Computed values

| Crystal | Space group | Case | Functional | Remark | Result |
|---|---|---|---|---|---|
| the gas-phase oxidative addition RhCl(CO) + CH3CH2I → Rh(C2H5)ClI(CO) | - | - | ωB97M-V//ωB97X-D3(BJ) | this method missed its lab check on activation energies; backside and radical paths weren't searched | activation enthalpy at 298 K (from separated reactants, triplet path) 42.7 kJ/mol |
| Cl atom transfer from adsorbed WCl2 to the Si-terminated (112) surface of tetragonal WSi2, leaving WCl* | - | - | optB88-vdW//rev-vdW-DF2 | the same calculation in rev-vdW-DF2 missed its lab check | activation barrier from the adsorbed reactant 0.01 eV |
| amorphous In-Ga-Zn oxide (In:Ga:Zn = 4:2:3) | - | O atom (bonded to 2 In and 2 Zn; 3.24 Å from the defect) at an O vacancy (charge +2; the missing O was bonded to 2 In and 2 Zn; nearest metals In at 2.2 Å, Zn at 2.3 Å, Zn at 2.4 Å, In at 2.5 Å and In at 3.4 Å) | r²SCAN | not checked against measurements; a learned potential made the glass; without the cell's charged background, about 0.2 eV higher per unit of positive charge; with the core hole its sign may differ | initial-state O 1s binding-energy shift (relative to its element's mean in the defect-free film) 0.49 eV; initial-state O 1s binding-energy shift (relative to the same atom without the defect) 0.23 eV |
| Al | Fm-3m, no. 225 | F_Al–H_i pair (with F off-center), 108-site supercell, 3.05 Å apart, sharing no host neighbours, F beside 3 Al, H beside 3 Al | RPBE on rescaled r²SCAN geometries | not checked against measurements; takes r2SCAN's k-mesh correction, which is too large for this functional; may include binding to the vacancy beside F; the interaction reaches far, so further shells and periodic images may matter | binding energy (positive if they attract) 0.350 eV |
| 4H-SiC | - | H_{i}-B_{C} complex, 4H polytype, charge -1, spin 1/2, on the quasi-cubic site of C, about Cs symmetry, nucleus: Si with 1 H at 1.70 Å, 3 C at 1.87 to 1.89 Å and 1 B at 1.99 Å, 1.7 Å from the atom with the most spin | r²SCAN on HSE06 geometries | this charge is never the stable one | net spin on the atom (in its Voronoi cell) 0.054 electrons |
| the aqueous cleavage of the In-O bond of In(OH)2(H2O)-OZn(OH)(H2O)2 (a cluster model of an oxide of In, Ga, Zn or Sn, such as IGZO or ITO) by oxalic acid | - | 3 further explicit waters, etchant at 1 mol/L, a path on which the metal first binds the new group | ωB97M-V/SMD//B3LYP-D4 | this method missed its lab check; includes the metal's uptake of water; the metal may hold too few waters; forms with a further bridge, which can be much lower, were left out | Gibbs energy of the product complex relative to the separated reactants (25 °C) -67.2 kJ/mol |
| SrAg2Si2 | I4/mmm | averaged over orientations, single crystal with fully diffuse surfaces | r²SCAN + spin-orbit coupling + a Boltzmann size-effect model | not checked against measurements; its bulk resistivity comes from a calculation that missed its lab check | thin-film resistivity at 295 K (5 nm thick) 24.8 μΩ cm; thin-film resistivity at 295 K (10 nm thick) 18.0 μΩ cm; thin-film resistivity at 295 K (20 nm thick) 14.2 μΩ cm; thin-film resistivity at 295 K (50 nm thick) 11.8 μΩ cm |
| Cl_N defect in a freestanding h-BN monolayer | - | - | r²SCAN+rVV10 | the conduction band edge is a weakly bound state; such values missed their lab check | transition level below conduction band (+2/+1) 5.96 eV; transition level below conduction band (+1/0) 5.47 eV; transition level below conduction band (0/-1) 0.42 eV |
| the reaction CH3NCH* → CH3N* + CH* on Si-terminated hexagonal MoSi2(10-11) | - | - | RPBE//rev-vdW-DF2 | the barrier may be too low, as DFT didn't follow the whole path | activation barrier from the adsorbed reactant 1.19 eV |
| an adlayer of AlCl on Mo(111) | - | 1.2 nm² cell | rev-vdW-DF2 | at best metastable in rev-vdW-DF2 | work function (0.8 per nm²) 4.47 eV; mean Bader charge per adsorbate (0.8 per nm²) 0.03 e |
| reaction 2 NiCp(NO)(g) + 10 Al(CH3)2Cl(g) → Ni2Al3(s) + 2 AlCp(g) + 5 Al(CH3)Cl2(g) + 2 HCN(g) + 2 CO(g) + 5 H2(g) + 11 CH3(g) | - | - | ωB97M-V with measured sublimation enthalpies and rev-vdW-DF2's formation energy of the solid | this method missed its lab check | reaction enthalpy at 298 K 17.06 eV |
| the reaction SiFI2* → SiI2* + F* on Si/Ti-terminated C54-TiSi2(131) (axes a < b < c) | - | - | harmonic transition-state theory on r²SCAN+rVV10//rev-vdW-DF2 | the same calculation in rev-vdW-DF2 missed its lab check on barriers; the barrier may be far too high, as the path may not begin at the reactant's lowest pose; further bonds break past the saddle | log10 of the forward rate constant in s⁻¹ (200 °C) 6.6; log10 of the forward rate constant in s⁻¹ (300 °C) 7.6; log10 of the forward rate constant in s⁻¹ (400 °C) 8.4; log10 of the backward rate constant in s⁻¹ (300 °C, per site at unit coverages) 7.1 |
| free-standing (100) slab of monoclinic (P21/c) Hf0.5Zr0.5O2 with 6 cation layers | - | Hf and Zr in alternate planes, with 2 H2O taken up on each face per 27 Å² cell | r²SCAN+rVV10 | not checked against measurements | mean bond length of O bound to 2 cations (at the surface) 2.02 Å; mean Bader charge of O bound to 2 cations (at the surface) -1.26 e; mean bond length of O bound to 4 cations (at the surface) 2.20 Å; mean Bader charge of O bound to 4 cations (at the surface) -1.36 e; mean bond length of OH bound to 1 cation (at the surface) 2.09 Å; mean Bader charge of OH bound to 1 cation (at the surface) -0.67 e |
| a single Au adatom at an A step (with a square microfacet) of Co(0001) | - | - | RPBE | - | distance to the nearest Co atom (at the step's foot) 2.65 Å; Bader charge (at the step's foot) -0.42 e; magnitude of its Hirshfeld spin moment (at the step's foot) 0.12 μB |
| the reaction Mo(NH2)Cp2* → MoCp2* + NH2* on Mo/N-terminated β-Mo2N(001) | - | - | rev-vdW-DF2 | - | Mo-N distance in the transition state (breaking bond) 2.69 Å; magnitude of the transition state's imaginary frequency (rigid slab) 269 cm-1; net Bader charge on the adsorbate in the transition state -1.00 e; zero-point correction to the forward barrier -0.07 eV |
| antipolar orthorhombic (Pbca) HfO2 with Sr on 3.12% of the cation sites and compensating vacancies on 1.56% of the O sites | - | clamped to the polar phase's (111) plane at -1% biaxial strain, in its own lowest orientation, one quasi-random Hf31SrO63 cell | DFT-LDA | not checked against measurements | shortest edge of the pseudocubic cell 4.947 Å; middle edge of the pseudocubic cell 5.010 Å; longest edge of the pseudocubic cell 5.172 Å |
| pyrrole adsorbed on bare α-MoO3(010) | - | coverage 0.77 per nm², intact | rev-vdW-DF2//r²SCAN+rVV10 | the gap nearly closes, so it's sensitive to the cell and method | adsorption energy (negative if bound) -0.50 eV |
| hydroxylated m-HfO2(-111) slab with 2.3 singly coordinated and 2.3 bridge-bonded OH groups per nm² of surface | - | Ru atom (in C7H9Ru; bonded to 5 C, and to 3 O and Hf of the surface) of the adsorbed product of the step O-H* + Ru(EtCp)(dmpd) → O-Ru(EtCp)* + Hdmpd (dmpd = 2,4-dimethylpentadienyl), coverage 0.76 per nm² | r²SCAN+rVV10 | the product may have lower forms | shortest bond length Ru-C 2.11 Å; longest bond length Ru-C 2.15 Å; shortest bond length Ru-O (to the surface) 2.09 Å; longest bond length Ru-O (to the surface) 2.26 Å; bond length Ru-Hf (to the surface) 2.78 Å; height above the adsorbate-free surface's top heavy atom 0.6 Å |
| a-HfO2 on a-SiO2 | - | Hf atom (bonded to 6 O at 1.95 to 2.36 Å and 1 F at 2.09 Å; bonded to the added F; 1.4 Å into the amorphous HfO2 from the interface) at an O vacancy with added F (charge -1; 1.6 Å into the amorphous HfO2 from the interface) in a stack | PBEsol ΔSCF on HSE06 geometries | atoms' shifts narrowly missed their lab check; one small model of the interface; includes a wider rearrangement of the stack; atoms move off their sites; the frozen core made Hf's shifts 21% too large in test molecules | core-level Hf 4f binding-energy shift (relative to the same atom without the defect) 0.04 eV; initial-state part of the Hf 4f shift (relative to the same atom without the defect) 0.07 eV; final-state (screening) part of the Hf 4f shift (relative to the same atom without the defect) -0.03 eV |
| the reaction cymene* → cyclo[C(C(CH3)2)CHCHC(CH3)CHCH]* + H* on Ru(0001) | - | cymene: p-cymene | RPBE//rev-vdW-DF2 | not checked against measurements | reaction energy (each species adsorbed separately) -0.39 eV |
| amorphous In-Zn oxide (In:Zn = 2:1) | - | In atom (bonded to 6 O; 2.92 Å from the defect) at an O vacancy holding two H (charge +2; as one H on metal and a hydroxyl; the missing O was bonded to 4 In; nearest metals In at 2.1 Å, In at 2.2 Å, In at 2.7 Å, In at 3.1 Å and In at 3.5 Å) | r²SCAN | not checked against measurements; a learned potential made the glass; without the cell's charged background, about 0.2 eV higher per unit of positive charge; with the core hole its sign may differ | initial-state In 1s binding-energy shift (relative to its element's mean in the defect-free film) -0.03 eV; initial-state In 1s binding-energy shift (relative to the same atom without the defect) 0.14 eV |
| a single Ru adatom on Ag(111) | - | - | GGA-PBEsol | the same calculation in r2SCAN+rVV10 missed its lab check on metal adatoms | adsorption energy from the free atom (negative if bound) -3.047 eV |
| gas-phase dissociative electron attachment e⁻ + Ru(MeCp)(NH2) → Ru(NH2)⁻ + MeCp | - | - | B2GP-PLYP-D3(BJ)//ωB97X-D3(BJ) | not checked against measurements; a ground state's spin is unsure | thermochemical threshold energy at 0 K 4.15 eV |
| indium-doped Al0.83Sc0.17N, rocksalt phase, doping level 8.33% of cation sites | - | stress-free, one quasi-random Al36Sc8In4N48 cell | GGA-PBEsol | not checked against measurements | lattice constant a 4.190 Å |
| isolated neutral Si–Fe diatomic system | - | lowest electronic state found, head-on collision, by centre-of-mass energy | scalar-relativistic MP2 | not checked against measurements | distance of closest approach (at 100 eV) 0.881 Å; distance of closest approach (at 300 eV) 0.671 Å; distance of closest approach (at 1000 eV) 0.4496 Å; distance of closest approach (at 3000 eV) 0.2973 Å |
| an extra O atom in amorphous WN | - | mean over cells | r²SCAN | not checked against measurements; one hop may have a higher saddle; an unconverged hop may be higher; leaves out a cell with no converged saddle; a learned potential made the glass | zero-point correction to the activation energy of permeation (from triplet O2 gas) 0.02 eV |
| W | Pm-3n, no. 223 | H_{i}, another low site, H next to 4 W, 1.79 Å from the nearest ideal W site | RPBE on rescaled r²SCAN geometries | not checked against measurements | relative energy (above r2SCAN's most stable site, which has H next to 4 W; without zero-point energy) 0.22 eV |
| Cu2O(100) (native Cu oxide model, 5.6 bridging OH/nm²) vs. a-SiO2 (4.1 OH/nm²) | - | initial uptake of dicarbonyl(methylcyclopentadienyl)(nitrosyl)molybdenum with no inhibitor, precursor at 10 Pa | transition-state theory on r²SCAN+rVV10 (no better than guessing on published processes) | this method missed its lab check on sticking probabilities; first steps on ideal surfaces, not a film's selectivity; one patch of a glass that a learned potential made; the slab has a lower form; this approach missed its lab check on selectivity | log10 of the uptake rate on oxidised Cu over that on SiO2 (150 °C) 5.3; log10 of the uptake rate on oxidised Cu over that on SiO2 (250 °C) 4.2; log10 of the uptake rate on oxidised Cu over that on SiO2 (350 °C) 3.4 |
| initially bare Cu(100), after adsorbing 11.8 I per nm² | - | 1.01 nm² cell | r²SCAN+rVV10 | a rebuilt layer, which a real surface needn't reach | mean Bader charge before the modification (surface Cu bonded to 2 I of the added atoms) -0.02 e; mean Bader charge after the modification (surface Cu bonded to 2 I of the added atoms) 0.17 e; mean length of the intact back bonds to Cu before the modification (surface Cu bonded to 2 I of the added atoms) 2.497 Å; mean length of the intact back bonds to Cu after the modification (surface Cu bonded to 2 I of the added atoms) 2.528 Å |
| 180° domain wall on (010) in polar orthorhombic (Pca21) ZrO2 | - | with the tetragonal pattern reversed and the polar layers in register, which is locally Pbca, strained across the polar axis by -3% along a and 0% along b | HSE06 on r²SCAN+rVV10 geometries | not checked against measurements | calculated band gap (of a single domain, on the supercell's k-mesh) 5.6 eV; calculated band gap (with the walls, on the supercell's k-mesh) 5.5 eV; valence band edge relative to a single domain's -0.01 eV; conduction band edge relative to a single domain's -0.10 eV |
| interstitial F at the (101)[010] symmetric tilt grain boundary in θ-CuAl2 | - | 1.08 solute atoms per nm² | r²SCAN + Landauer transport | this method missed its lab check on pure metals' clean boundaries; a lower structure of the clean boundary exists; may not be converged | specific resistance added to the clean boundary's 0.095 fΩ m²; specific resistance 0.764 fΩ m²; mean electron reflection probability 42.7 %; Landauer conductance per area 0.5594 ×10¹⁵ S/m² |
| Si-terminated bare CoSi2(111) surface (outermost trilayer Si-Co-Si) | - | Cl atom (bonded to In) of intact adsorbed InCl3, coverage 0.91 per nm² | RPBE ΔSCF on r²SCAN+rVV10 geometries | not checked against measurements; at best metastable, as a reacted form is lower; a charge-transfer final state, so the main line may lie higher | core-level Cl 2p3/2 binding-energy shift (relative to Cl bonded to In in gaseous InCl3, after adding the adsorbate-free surface's work function) -2.50 eV |